Computed values

HfSiO4 covered by crystalline TaZr, interfacial oxygen 2 nm⁻²
functional: r²SCAN
remark: a learned potential made the glass; this method failed its lab check
metal gate effective work function: 4.029 eV

ZrO2 covered by largely disordered AlTl, interfacial oxygen 4.5 nm⁻²
functional: r²SCAN
remark: a learned potential made the glass; this method failed its lab check
metal gate effective work function: 3.469 eV

HfSiO4 covered by Tl
functional: r²SCAN
remark: a learned potential made the glass; this method failed a lab check: effective work function on HfO₂
metal gate effective work function: 3.850 eV

ZrO2 covered by Tc3Ir
functional: r²SCAN
remark: a learned potential made the glass; this method failed a lab check: effective work function on HfO₂
metal gate effective work function: 4.421 eV

ZrO2 covered by ScTi
functional: r²SCAN
remark: a learned potential made the glass; this method failed a lab check: effective work function on HfO₂
metal gate effective work function: 3.655 eV

crystalline Mo3NbC4 on amorphous ZrO2 with 2 O/nm² between them
functional: r²SCAN
remark: a learned potential made the glass; this method failed its lab check
metal gate effective work function: 4.037 eV

ZrO2 covered by crystalline MoC, interfacial oxygen 4.5 nm⁻²
functional: r²SCAN
remark: a learned potential made the glass; this method failed its lab check
metal gate effective work function: 4.220 eV

Al2O3 covered by crystalline MoWN2, interfacial oxygen 7 nm⁻²
functional: r²SCAN
remark: a learned potential made the glass; this method failed its lab check
metal gate effective work function: 5.650 eV

ZrO2 covered by Ir3Ti
functional: r²SCAN
remark: a learned potential made the glass; this method failed a lab check: effective work function on HfO₂
metal gate effective work function: 4.617 eV

ZrO2 covered by crystalline W3MoC4, interfacial oxygen 4.5 nm⁻²
functional: r²SCAN
remark: a learned potential made the glass; this method failed its lab check
metal gate effective work function: 5.068 eV

HfO2 covered by largely disordered MgNb, interfacial oxygen 4.5 nm⁻²
functional: r²SCAN
remark: a learned potential made the glass; this method failed its lab check
metal gate effective work function: 3.428 eV

RuTa on amorphous HfSiO4
functional: r²SCAN
remark: a learned potential made the glass; this method failed a lab check: effective work function on HfO₂
metal gate effective work function: 4.269 eV

HfSiO4 covered by Ir3Hf
functional: r²SCAN
remark: a learned potential made the glass; this method failed a lab check: effective work function on HfO₂
metal gate effective work function: 4.412 eV

crystalline Mo3TiN4 on amorphous Al2O3
functional: r²SCAN
remark: a learned potential made the glass; this method failed its lab check
metal gate effective work function: 3.671 eV

crystalline Al3W on amorphous ZrO2
functional: r²SCAN
remark: a learned potential made the glass; this method failed its lab check
metal gate effective work function: 3.655 eV

Zr3Sr on amorphous Al2O3
functional: r²SCAN
remark: a learned potential made the glass; this method failed a lab check: effective work function on HfO₂
metal gate effective work function: 3.292 eV